When MoGe2 [P6222] is calculated with r²SCAN, the calculated band gap is 0.00 eV. Experimentally, MoGe2 (phase not stated) has a band gap of 0 eV (metallic, no gap).